DFT results

formula; symmetry; method; theoretical bandgap energy [eV]
Mg3Pt2Ag; Cmmm; r²SCAN; 0.00
CaTeSe2; P4/mmm; HSE06; 0.00